DFT results

Y3Se4 in R3m by vdW-DF-cx → magnetic moment 0.00 μB/atom